Relaxed structures from a DFT study of Au on Bi's site in BiSbTe3 (P2/m)

They can include metastable forms and reference structures, such as a clean host or a free molecule. Learned potentials proposed many of the starting structures, and made any amorphous part.

A periodic cell (AuBi9Sb10Te30), relaxed in r2SCAN+rVV10:
50
Lattice="-7.5259 8.6777 0.0044 5.0161 4.3389 10.3884 2.5098 8.6777 -10.3928" pbc="T T T"
Sb 1.302 10.844 -8.482
Bi -2.489 13.052 -8.371
Te -3.651 15.473 -6.894
Te 0.116 8.682 -6.744
Te 0.118 12.959 -6.706
Te -1.203 6.526 -3.767
Te 2.413 8.695 -3.691
Te -1.253 10.83 -3.748
Te 2.38 12.972 -3.741
Te -5.092 13.086 -3.7
Te -1.27 15.123 -3.734
Sb 1.236 6.519 -1.977
Bi -2.51 8.664 -2.025
Sb 1.225 10.837 -1.986
Sb -6.305 10.876 -1.984
Bi -2.508 12.989 -2.005
Bi 5.054 12.976 -2.029
Sb 1.25 15.117 -2.001
Bi -2.517 17.336 -2.01
Te -0.012 4.335 -0.055
Te 3.761 6.507 0.013
Te -0.007 8.68 0.033
Te 3.728 10.855 -0.012
Te -0.02 13.004 0.011
Te 3.747 15.201 -0.039
Te 0.004 17.321 0.008
Te -3.888 6.723 0.211
Te -3.889 10.649 0.173
Au -4.95 8.679 1.867
Sb 6.32 10.902 1.913
Bi 2.497 4.325 1.999
Bi 2.493 13.056 2.048
Sb -1.228 15.206 2.022
Sb -1.235 6.575 2.097
Bi 2.508 8.675 2.061
Sb -1.226 10.804 2.13
Te 1.379 1.885 3.484
Te -2.392 8.651 3.741
Te 5.152 8.722 3.679
Te -2.464 12.987 3.725
Te 1.219 6.471 3.808
Te 1.25 10.856 3.807
Te 1.194 15.213 3.795
Te 3.788 6.537 6.587
Te -3.725 10.805 6.611
Te -0.122 8.653 6.672
Te -0.103 13.006 6.7
Bi 2.504 8.649 8.276
Sb -1.297 10.849 8.389
Te 4.947 4.328 10.267

A periodic cell (AuBi9Sb10Te30, charge -2), relaxed in r2SCAN+rVV10:
50
Lattice="-7.5259 8.6777 0.0044 5.0161 4.3389 10.3884 2.5098 8.6777 -10.3928" pbc="T T T"
Sb 1.306 10.842 -8.409
Bi -2.514 13.081 -8.409
Au -2.456 17.405 -7.119
Te 0.103 8.662 -6.742
Te 0.071 13.01 -6.743
Te -3.839 15.144 -6.7
Te 3.665 10.93 -6.616
Te -1.226 6.492 -3.782
Te -1.246 10.831 -3.793
Te -1.22 15.136 -3.765
Te 2.416 8.67 -3.749
Te -5.133 12.984 -3.713
Te 2.422 13.014 -3.705
Sb -6.334 10.825 -2.053
Bi -2.493 17.297 -2.092
Sb 1.216 6.479 -2.034
Bi -2.526 8.669 -2.043
Sb 1.258 10.851 -2.048
Bi -2.57 12.885 -1.956
Bi 5.139 13.02 -1.974
Sb 1.233 15.137 -2.044
Te 0.021 4.313 -0.062
Te -0.003 8.651 -0.052
Te 3.73 10.831 -0.06
Te 0.015 13.018 -0.071
Te -3.825 6.565 -0.02
Te -7.475 8.646 0.002
Te -3.787 10.773 0.001
Te -3.772 15.173 -0.042
Te 3.761 15.174 -0.048
Te -0.023 17.343 -0.033
Sb -1.265 6.532 1.929
Sb -1.29 10.815 1.921
Sb 6.344 10.876 1.915
Bi 2.471 4.279 2.004
Bi 2.507 8.682 1.983
Bi 2.505 13.015 1.972
Sb -1.25 15.19 1.955
Te 5.099 8.639 3.642
Te -2.343 8.664 3.624
Te -2.437 12.953 3.647
Te 1.189 6.498 3.692
Te 1.22 10.844 3.695
Te 1.204 15.189 3.697
Te 3.789 6.512 6.622
Te -3.726 10.834 6.596
Te -0.069 8.691 6.679
Te -0.096 13.005 6.651
Bi 2.428 8.755 8.443
Sb -1.277 10.833 8.367

A periodic cell (AuBi9Sb10Te30, charge -1, atomic moments summing to 0.7 μB), relaxed in r2SCAN+rVV10:
50
Lattice="-7.5259 8.6777 0.0044 5.0161 4.3389 10.3884 2.5098 8.6777 -10.3928" pbc="T T T"
Sb 1.314 10.847 -8.45
Bi -2.493 13.057 -8.367
Te -3.7 15.385 -6.846
Te 0.114 8.679 -6.735
Te 0.11 12.98 -6.7
Te -1.216 6.514 -3.757
Te -1.248 10.836 -3.754
Te 2.413 8.689 -3.707
Te 2.416 12.972 -3.726
Te -5.103 13.061 -3.7
Te -1.256 15.123 -3.735
Sb 1.232 6.514 -1.987
Bi -2.516 8.672 -2.02
Sb 1.253 10.847 -2.001
Sb -6.314 10.875 -1.99
Bi -2.545 12.933 -1.96
Bi 5.096 12.996 -1.985
Sb 1.244 15.117 -2.015
Bi -2.498 17.322 -2.037
Te -0.005 4.337 -0.046
Te 3.762 6.509 0.004
Te -0.007 8.672 0.017
Te 3.726 10.845 -0.014
Te -0.006 13.016 -0.007
Te 3.744 15.187 -0.04
Te -0.001 17.325 0.001
Te -3.872 6.664 0.133
Te -3.842 10.714 0.11
Sb 6.34 10.887 1.939
Bi 2.484 4.313 2.007
Au -4.915 8.682 1.977
Bi 2.508 8.679 2.046
Bi 2.503 13.041 2.027
Sb -1.23 15.201 2.003
Sb -1.245 6.571 2.056
Sb -1.248 10.815 2.06
Te 1.324 1.959 3.537
Te -2.428 8.666 3.668
Te 5.141 8.696 3.681
Te -2.458 12.978 3.705
Te 1.206 6.479 3.784
Te 1.236 10.854 3.773
Te 1.202 15.208 3.771
Te 3.771 6.55 6.632
Te -3.728 10.822 6.611
Te -0.116 8.676 6.68
Te -0.105 13.015 6.695
Bi 2.459 8.704 8.366
Sb -1.278 10.846 8.394
Te -2.519 13.009 10.335

A periodic cell (AuBi19Sb20Te60, charge -2), relaxed in r2SCAN+rVV10:
100
Lattice="10.0357 4.3389 -10.3972 -2.5098 13.0166 10.3928 12.5419 4.3389 10.384" pbc="T T T"
Te 7.614 4.354 -6.687
Te 11.173 6.578 -6.606
Te 13.865 6.52 -3.759
Te 9.972 4.341 -3.696
Te 6.33 6.477 -3.727
Te 9.961 8.705 -3.681
Sb 8.733 6.499 -2
Sb 16.33 6.552 -2.01
Bi 12.561 8.722 -2.049
Sb 8.773 10.843 -1.995
Bi 4.965 4.239 -1.905
Te 3.731 2.114 0.029
Te 7.54 4.352 -0.011
Te 3.759 6.515 0.005
Te 11.297 6.515 0.015
Te 7.521 8.671 0.015
Te 15.051 8.684 0.008
Te 11.286 10.843 0.012
Te 18.805 10.854 -0.006
Te 7.527 13.026 0.024
Te 15.057 13.002 0
Bi 10.022 4.343 2.027
Sb 6.272 6.491 2.004
Sb 13.802 6.516 1.98
Bi 2.493 8.67 2.042
Bi 10.02 8.687 2.037
Bi 17.564 8.68 2.026
Sb 21.381 10.83 2.003
Sb 6.287 10.856 2.003
Sb 13.807 10.87 1.989
Bi 17.549 13.023 2.032
Bi 10.018 13.082 2.042
Sb 6.347 15.209 2.013
Sb 13.773 15.218 1.983
Bi 2.488 4.28 2.054
Au 10.043 17.375 3.284
Te 5.073 4.32 3.71
Te 5.081 8.673 3.698
Te 12.61 8.687 3.693
Te 5.088 13.027 3.69
Te 12.604 13.048 3.698
Te 20.133 13.02 3.68
Te 16.228 15.194 3.74
Te 12.658 17.359 3.68
Te 1.191 6.503 3.754
Te 8.704 6.506 3.761
Te 16.246 6.518 3.752
Te 8.718 10.866 3.751
Te 16.241 10.856 3.755
Te 8.673 15.135 3.786
Te 11.355 10.844 6.64
Te 11.358 15.196 6.639
Te 18.883 15.184 6.638
Te 7.502 4.332 6.736
Te 3.815 6.541 6.662
Te 11.367 6.496 6.662
Te -0.068 8.69 6.739
Te 7.458 8.67 6.697
Te 14.984 8.665 6.722
Te 3.816 10.846 6.663
Te 7.448 12.996 6.714
Te 14.986 13.02 6.7
Te 3.818 15.186 6.662
Te 15.005 17.36 6.713
Sb 6.251 6.502 8.383
Sb 13.793 6.494 8.437
Bi 10.041 8.666 8.37
Sb 6.246 10.842 8.406
Sb 13.788 10.837 8.399
Sb -1.257 10.862 8.447
Bi 2.503 13.016 8.398
Bi 10.046 13.024 8.363
Bi 17.579 12.981 8.353
Sb 6.252 15.192 8.39
Sb 13.794 15.197 8.401
Bi 10.055 17.39 8.359
Bi 17.581 17.357 8.366
Bi 10.167 4.343 8.489
Bi 2.464 8.772 8.481
Te 12.544 8.686 10.384
Te 8.779 10.849 10.393
Te 1.226 10.906 10.422
Te -2.429 13.024 10.441
Te 5.023 13.019 10.39
Te 12.543 13.023 10.389
Te 8.783 15.192 10.393
Te 16.307 15.187 10.397
Te 12.539 17.356 10.402
Te 16.292 19.525 10.39
Sb 11.293 10.843 12.401
Bi 7.512 13.024 12.43
Sb 3.73 15.156 12.406
Sb 11.304 15.198 12.371
Bi 15.054 17.356 12.421
Te 10.1 13.023 14.087
Te 6.195 15.193 14.139
Te 13.729 15.191 14.145
Te 10.1 17.361 14.08
Te 8.861 15.193 17.061
Te 12.473 17.354 17.105

A periodic cell (AuBi9Sb10Te30), relaxed in HSE06:
50
Lattice="-7.5259 8.6777 0.0044 5.0161 4.3389 10.3884 2.5098 8.6777 -10.3928" pbc="T T T"
Sb 1.292 10.853 -8.48
Bi -2.486 13.053 -8.389
Te -3.656 15.498 -6.971
Te 0.119 8.679 -6.786
Te 0.12 12.967 -6.734
Te -1.2 6.521 -3.732
Te 2.407 8.691 -3.653
Te -1.254 10.824 -3.713
Te 2.345 12.988 -3.701
Te -5.105 13.062 -3.651
Te -1.262 15.119 -3.684
Sb 1.235 6.511 -1.975
Bi -2.51 8.66 -2.018
Sb 1.226 10.838 -1.988
Sb -6.318 10.873 -1.972
Bi -2.5 12.994 -2.001
Bi 5.055 12.975 -2.02
Sb 1.25 15.115 -1.983
Bi -2.518 17.338 -1.997
Te 0.005 4.324 -0.054
Te 3.76 6.504 0.014
Te -0.005 8.677 0.031
Te 3.727 10.856 -0.025
Te -0.009 13.009 0.005
Te 3.741 15.2 -0.041
Te -0.003 17.32 0.014
Te -3.911 6.745 0.232
Te -3.9 10.626 0.185
Au -4.972 8.69 1.837
Sb 6.31 10.905 1.896
Bi 2.508 4.322 1.992
Bi 2.51 8.681 2.043
Bi 2.49 13.053 2.033
Sb -1.224 15.21 2.013
Sb -1.218 6.591 2.108
Sb -1.218 10.798 2.141
Te 1.363 1.873 3.43
Te 5.161 8.721 3.645
Te -2.36 8.655 3.731
Te -2.454 12.978 3.699
Te 1.231 6.479 3.777
Te 1.254 10.86 3.774
Te 1.191 15.205 3.753
Te 3.788 6.545 6.621
Te -3.707 10.802 6.642
Te -0.102 8.652 6.713
Te -0.108 13.003 6.735
Bi 2.513 8.637 8.292
Sb -1.293 10.845 8.388
Te 4.926 4.333 10.251

A periodic cell (AuBi9Sb10Te30, charge -1, net moment 1 μB), relaxed in HSE06:
50
Lattice="-7.5259 8.6777 0.0044 5.0161 4.3389 10.3884 2.5098 8.6777 -10.3928" pbc="T T T"
Sb 1.31 10.858 -8.447
Bi -2.493 13.065 -8.382
Te -3.711 15.388 -6.9
Te 0.12 8.678 -6.774
Te 0.103 12.989 -6.734
Te -1.214 6.513 -3.716
Te 2.409 8.687 -3.668
Te -1.253 10.829 -3.714
Te -5.114 13.043 -3.655
Te 2.38 12.982 -3.692
Te -1.252 15.12 -3.683
Sb 1.233 6.505 -1.987
Bi -2.519 8.67 -2.008
Sb 1.253 10.845 -2.001
Sb -6.316 10.871 -1.979
Bi -2.539 12.932 -1.951
Bi 5.099 12.997 -1.974
Sb 1.244 15.112 -2.003
Bi -2.497 17.319 -2.022
Te 0.006 4.33 -0.049
Te 3.759 6.508 0
Te -0.007 8.668 0.014
Te 3.722 10.847 -0.026
Te -0.001 13.019 -0.014
Te 3.736 15.188 -0.043
Te -0.007 17.325 0.004
Te -3.882 6.668 0.135
Te -3.838 10.715 0.103
Sb 6.34 10.888 1.931
Bi 2.49 4.309 1.996
Au -4.901 8.688 1.977
Bi 2.51 8.685 2.028
Bi 2.503 13.04 2.012
Sb -1.229 15.205 1.998
Sb -1.237 6.582 2.052
Sb -1.244 10.813 2.059
Te 1.311 1.963 3.492
Te -2.399 8.671 3.645
Te 5.142 8.693 3.646
Te 1.206 6.487 3.741
Te 1.233 10.859 3.736
Te -2.451 12.971 3.676
Te 1.192 15.201 3.729
Te 3.777 6.556 6.676
Te -0.102 8.675 6.72
Te -3.708 10.821 6.655
Te -0.108 13.011 6.729
Bi 2.463 8.699 8.381
Sb -1.271 10.842 8.397
Te 4.986 4.331 10.319

A periodic cell (AuBi9Sb10Te30, charge -2), relaxed in HSE06:
50
Lattice="-7.5259 8.6777 0.0044 5.0161 4.3389 10.3884 2.5098 8.6777 -10.3928" pbc="T T T"
Sb 1.302 10.853 -8.408
Bi -2.516 13.078 -8.416
Au -2.466 17.412 -7.135
Te 0.11 8.673 -6.775
Te 0.069 13.011 -6.778
Te -3.85 15.134 -6.732
Te 3.646 10.946 -6.635
Te -1.242 10.826 -3.752
Te -1.222 6.494 -3.739
Te 2.411 8.679 -3.717
Te -5.143 12.976 -3.679
Te 2.413 13.007 -3.675
Te -1.21 15.142 -3.724
Sb -6.334 10.824 -2.055
Bi -2.491 17.29 -2.079
Sb 1.215 6.477 -2.028
Bi -2.521 8.669 -2.037
Sb 1.265 10.85 -2.041
Bi 5.149 13.021 -1.953
Sb 1.234 15.123 -2.043
Bi -2.571 12.879 -1.942
Te 0.024 4.314 -0.069
Te -0.008 8.646 -0.051
Te 3.723 10.831 -0.059
Te 0.019 13.021 -0.076
Te 3.756 15.171 -0.053
Te -3.809 6.535 -0.041
Te -3.758 10.799 -0.012
Te -3.769 15.175 -0.045
Te -0.025 17.349 -0.026
Sb -1.266 6.544 1.931
Sb -1.291 10.819 1.925
Sb 6.346 10.881 1.91
Bi 2.461 4.287 1.993
Bi 2.51 8.689 1.974
Bi 2.503 13.014 1.962
Sb -1.254 15.196 1.953
Te 1.18 6.501 3.646
Te 5.103 8.633 3.611
Te -2.337 8.671 3.602
Te -2.438 12.947 3.612
Te 1.222 10.847 3.662
Te 1.193 15.189 3.658
Te -3.711 10.834 6.642
Te 3.811 6.493 6.658
Te -0.068 8.694 6.708
Te -0.095 13 6.684
Sb -1.273 10.825 8.364
Bi 2.421 8.748 8.452
Te -2.489 12.978 10.378

A periodic cell (AuBi9Sb10Te30), relaxed in DD-RSH-CAM:
50
Lattice="-7.5259 8.6777 0.0044 5.0161 4.3389 10.3884 2.5098 8.6777 -10.3928" pbc="T T T"
Sb 1.299 10.855 -8.473
Bi -2.492 13.053 -8.366
Te -3.66 15.462 -6.928
Te 0.119 8.676 -6.771
Te 0.112 12.963 -6.711
Te -1.212 6.526 -3.76
Te 2.408 8.696 -3.667
Te -1.256 10.828 -3.741
Te 2.366 12.989 -3.724
Te -5.099 13.079 -3.68
Te -1.265 15.123 -3.708
Sb 1.232 6.514 -1.985
Bi -2.511 8.664 -2.027
Sb 1.225 10.836 -1.994
Sb -6.314 10.878 -1.992
Bi -2.511 12.98 -2.008
Bi 5.05 12.98 -2.035
Sb 1.249 15.123 -1.999
Bi -2.515 17.337 -2.014
Te -0.003 4.328 -0.059
Te 3.76 6.505 0.013
Te -0.006 8.68 0.028
Te 3.732 10.855 -0.016
Te -0.013 13.006 0.005
Te 3.741 15.204 -0.036
Te 0.004 17.321 0.011
Te -3.901 6.718 0.219
Te -3.887 10.653 0.158
Au -4.958 8.691 1.862
Sb 6.32 10.896 1.916
Bi 2.498 4.314 2.002
Bi 2.494 13.054 2.047
Sb -1.224 15.208 2.026
Sb -1.226 6.577 2.105
Bi 2.507 8.68 2.059
Sb -1.223 10.802 2.136
Te 1.358 1.89 3.477
Te -2.378 8.653 3.744
Te 5.15 8.717 3.673
Te -2.46 12.98 3.721
Te 1.232 6.479 3.807
Te 1.258 10.859 3.803
Te 1.2 15.203 3.783
Te 3.783 6.539 6.593
Te -3.71 10.806 6.613
Te -0.104 8.646 6.679
Te -0.105 13.01 6.712
Bi 2.509 8.646 8.282
Sb -1.289 10.843 8.383
Te 4.946 4.334 10.262

A periodic cell (AuBi9Sb10Te30, charge -1, net moment 1 μB), relaxed in DD-RSH-CAM:
50
Lattice="-7.5259 8.6777 0.0044 5.0161 4.3389 10.3884 2.5098 8.6777 -10.3928" pbc="T T T"
Sb 1.316 10.858 -8.44
Bi -2.496 13.066 -8.364
Te -3.71 15.358 -6.858
Te 0.117 8.674 -6.76
Te 0.097 12.983 -6.712
Te -1.224 6.515 -3.743
Te 2.411 8.69 -3.681
Te -1.258 10.833 -3.739
Te 2.398 12.986 -3.712
Te -5.106 13.055 -3.679
Te -1.256 15.122 -3.705
Sb 1.23 6.507 -1.996
Bi -2.519 8.671 -2.021
Sb 1.25 10.846 -2.008
Sb -6.315 10.875 -1.996
Bi -2.544 12.931 -1.965
Bi 5.088 12.999 -1.993
Sb 1.243 15.121 -2.017
Bi -2.496 17.318 -2.039
Te 0 4.333 -0.052
Te 3.761 6.506 0.001
Te -0.006 8.67 0.012
Te 3.73 10.844 -0.02
Te -0.003 13.016 -0.015
Te 3.738 15.193 -0.037
Te -0.001 17.325 0.003
Te -3.875 6.653 0.123
Te -3.832 10.728 0.091
Sb 6.347 10.882 1.946
Bi 2.487 4.308 2.007
Au -4.911 8.686 1.987
Bi 2.507 8.683 2.045
Bi 2.503 13.039 2.026
Sb -1.228 15.201 2.007
Sb -1.242 6.573 2.058
Sb -1.245 10.814 2.061
Te 1.312 1.985 3.534
Te -2.403 8.67 3.666
Te 5.136 8.692 3.669
Te -2.455 12.971 3.699
Te 1.214 6.487 3.773
Te 1.24 10.858 3.766
Te 1.204 15.2 3.759
Te 3.768 6.55 6.647
Te -3.716 10.823 6.628
Te -0.102 8.672 6.691
Te -0.104 13.018 6.706
Bi 2.461 8.701 8.364
Sb -1.271 10.841 8.387
Te 4.996 4.332 10.321

A periodic cell (AuBi9Sb10Te30, charge -2), relaxed in DD-RSH-CAM:
50
Lattice="-7.5259 8.6777 0.0044 5.0161 4.3389 10.3884 2.5098 8.6777 -10.3928" pbc="T T T"
Sb 1.304 10.849 -8.407
Bi -2.515 13.079 -8.405
Au -2.465 17.41 -7.141
Te 0.113 8.667 -6.751
Te 0.072 13.008 -6.754
Te -3.857 15.119 -6.697
Te 3.642 10.957 -6.605
Te -1.226 6.493 -3.769
Te -1.243 10.829 -3.782
Te 2.408 8.681 -3.741
Te -5.144 12.98 -3.705
Te 2.416 13.011 -3.697
Te -1.213 15.138 -3.748
Sb -6.333 10.824 -2.058
Bi -2.495 17.294 -2.089
Sb 1.216 6.479 -2.035
Bi -2.525 8.669 -2.047
Sb 1.261 10.852 -2.045
Bi -2.572 12.884 -1.958
Bi 5.137 13.021 -1.969
Sb 1.237 15.131 -2.046
Te 0.023 4.315 -0.067
Te -0.007 8.648 -0.052
Te 3.728 10.83 -0.058
Te 0.018 13.02 -0.073
Te -3.816 6.546 -0.036
Te -3.768 10.79 -0.009
Te -3.771 15.174 -0.043
Te 3.757 15.173 -0.049
Te -0.024 17.347 -0.028
Sb -1.264 6.538 1.934
Sb -1.287 10.815 1.927
Sb 6.346 10.875 1.915
Bi 2.466 4.285 2.005
Bi 2.509 8.687 1.987
Bi 2.507 13.014 1.975
Sb -1.253 15.191 1.957
Te 5.104 8.634 3.633
Te -2.318 8.667 3.625
Te -2.435 12.944 3.637
Te 1.187 6.501 3.675
Te 1.225 10.849 3.691
Te 1.198 15.188 3.687
Te 3.801 6.499 6.629
Te -3.719 10.836 6.613
Te -0.069 8.695 6.684
Te -0.098 13.004 6.659
Bi 2.425 8.744 8.438
Sb -1.274 10.829 8.363
Te -2.481 12.981 10.38
